Calculated properties

Ti2NbAlB8 (space group P6/mmm, hexagonal) by DFT-r2SCAN => imaginary part of the interband dielectric function at 0.5 eV 51, imaginary part of the interband dielectric function at 0.75 eV 44, imaginary part of the interband dielectric function at 1 eV 38, imaginary part of the interband dielectric function at 1.25 eV 31, imaginary part of the interband dielectric function at 1.5 eV 28, imaginary part of the interband dielectric function at 2 eV 25
Co2Al (space group Cmcm, orthorhombic) by DFT-r2SCAN => imaginary part of the interband dielectric function at 0.5 eV 53, imaginary part of the interband dielectric function at 0.75 eV 34, imaginary part of the interband dielectric function at 1 eV 26, imaginary part of the interband dielectric function at 1.25 eV 20, imaginary part of the interband dielectric function at 1.5 eV 16, imaginary part of the interband dielectric function at 2 eV 14
La3Rh2Ag2Ge4 (space group Immm, orthorhombic) by DFT-r2SCAN => imaginary part of the interband dielectric function at 0.5 eV 50, imaginary part of the interband dielectric function at 0.75 eV 26, imaginary part of the interband dielectric function at 1 eV 27, imaginary part of the interband dielectric function at 1.25 eV 18, imaginary part of the interband dielectric function at 1.5 eV 15, imaginary part of the interband dielectric function at 2 eV 14
NaEuPd4 (space group F-43m, cubic) by DFT-r2SCAN => imaginary part of the interband dielectric function at 0.5 eV 54, imaginary part of the interband dielectric function at 0.75 eV 35, imaginary part of the interband dielectric function at 1 eV 34, imaginary part of the interband dielectric function at 1.25 eV 27, imaginary part of the interband dielectric function at 1.5 eV 32, imaginary part of the interband dielectric function at 2 eV 19
Sc3S (space group Cmcm, orthorhombic) by DFT-r2SCAN => imaginary part of the interband dielectric function at 3 eV 8.8, imaginary part of the interband dielectric function at 5 eV 7.1
Hf2Ni3Ag (space group P4mm, tetragonal) by DFT-r2SCAN => imaginary part of the interband dielectric function at 0.5 eV 39, imaginary part of the interband dielectric function at 0.75 eV 27, imaginary part of the interband dielectric function at 1 eV 16, imaginary part of the interband dielectric function at 1.25 eV 11, imaginary part of the interband dielectric function at 1.5 eV 11, imaginary part of the interband dielectric function at 2 eV 12
Cu2NiSi (space group I-4m2) by DFT-r2SCAN => imaginary part of the interband dielectric function at 0.5 eV 60, imaginary part of the interband dielectric function at 0.75 eV 19, imaginary part of the interband dielectric function at 1 eV 8.7, imaginary part of the interband dielectric function at 1.25 eV 8.3, imaginary part of the interband dielectric function at 1.5 eV 8.8, imaginary part of the interband dielectric function at 2 eV 12
BaMg6Zn6 (space group Immm) by DFT-r2SCAN => imaginary part of the interband dielectric function at 0.5 eV 117, imaginary part of the interband dielectric function at 0.75 eV 89, imaginary part of the interband dielectric function at 1 eV 61, imaginary part of the interband dielectric function at 1.25 eV 55, imaginary part of the interband dielectric function at 1.5 eV 46, imaginary part of the interband dielectric function at 2 eV 22
CaY2Mg (space group P4mm, tetragonal) by DFT-r2SCAN => imaginary part of the interband dielectric function at 0.5 eV 64, imaginary part of the interband dielectric function at 0.75 eV 46, imaginary part of the interband dielectric function at 1 eV 27, imaginary part of the interband dielectric function at 1.25 eV 25, imaginary part of the interband dielectric function at 1.5 eV 18, imaginary part of the interband dielectric function at 2 eV 15
ordered W0.25Mo0.75B (space group Amm2, orthorhombic) by DFT-r2SCAN => imaginary part of the interband dielectric function at 3 eV 12, imaginary part of the interband dielectric function at 5 eV 18
V6SiSb (space group Pm-3, cubic) by DFT-r2SCAN => imaginary part of the interband dielectric function at 0.5 eV 68, imaginary part of the interband dielectric function at 0.75 eV 53, imaginary part of the interband dielectric function at 1 eV 50, imaginary part of the interband dielectric function at 1.25 eV 45, imaginary part of the interband dielectric function at 1.5 eV 32, imaginary part of the interband dielectric function at 2 eV 31
Hf4AuC2Bi (space group P-6m2) by DFT-r2SCAN => imaginary part of the interband dielectric function at 0.5 eV 98, imaginary part of the interband dielectric function at 0.75 eV 57, imaginary part of the interband dielectric function at 1 eV 39, imaginary part of the interband dielectric function at 1.25 eV 32, imaginary part of the interband dielectric function at 1.5 eV 18, imaginary part of the interband dielectric function at 2 eV 18
FePtAu2 (space group P4mm, tetragonal) by DFT-r2SCAN => imaginary part of the interband dielectric function at 3 eV 14, imaginary part of the interband dielectric function at 5 eV 6.3
RhIr2Pt (space group R3m, rhombohedral) by DFT-r2SCAN => imaginary part of the interband dielectric function at 3 eV 14, imaginary part of the interband dielectric function at 5 eV 4.9
Fe2Ni9Rh (space group P4/mmm, tetragonal) by DFT-r2SCAN => imaginary part of the interband dielectric function at 3 eV 14, imaginary part of the interband dielectric function at 5 eV 4.7
SrPd6In6 (space group Immm, orthorhombic) by DFT-r2SCAN => imaginary part of the interband dielectric function at 3 eV 9.6, imaginary part of the interband dielectric function at 5 eV 5.3
Y2RhGe (space group P2_1/m, monoclinic) by DFT-r2SCAN => imaginary part of the interband dielectric function at 3 eV 12, imaginary part of the interband dielectric function at 5 eV 8.3
TiPd6Au2 (space group C2/m) by DFT-r2SCAN => imaginary part of the interband dielectric function at 3 eV 15, imaginary part of the interband dielectric function at 5 eV 4.9
Hf3Rh2CuZn3 (space group P-62m, hexagonal) by DFT-r2SCAN => imaginary part of the interband dielectric function at 3 eV 14, imaginary part of the interband dielectric function at 5 eV 8.4
FeNi6Pd (space group P-6m2, hexagonal) by DFT-r2SCAN => imaginary part of the interband dielectric function at 3 eV 13, imaginary part of the interband dielectric function at 5 eV 5.4
Ti4TaN4 (space group I4/m, tetragonal) by DFT-r2SCAN => imaginary part of the interband dielectric function at 0.5 eV 61, imaginary part of the interband dielectric function at 0.75 eV 57, imaginary part of the interband dielectric function at 1 eV 41, imaginary part of the interband dielectric function at 1.25 eV 36, imaginary part of the interband dielectric function at 1.5 eV 31, imaginary part of the interband dielectric function at 2 eV 27
Ta13W3 (space group Amm2, orthorhombic) by DFT-r2SCAN => imaginary part of the interband dielectric function at 3 eV 17, imaginary part of the interband dielectric function at 5 eV 16
Sr2Pd4CuP3 (space group P-4m2, tetragonal) by DFT-r2SCAN => imaginary part of the interband dielectric function at 3 eV 7.0, imaginary part of the interband dielectric function at 5 eV 5.8
YMg2Al9 (space group R-3m, rhombohedral) by DFT-r2SCAN => imaginary part of the interband dielectric function at 3 eV 14, imaginary part of the interband dielectric function at 5 eV 3.1